| crystal | space group | case | functional | strain energy [meV per atom] | ⟨σ_∥⟩ (tension positive) [GPa] |
|---|---|---|---|---|---|
| NbHf₅C₆ | C2/m, No. 12 | ε_biax = -1.2% in the (001) plane | PET-OMAD-S (machine-learned potential) | 5.098 | -5.810 |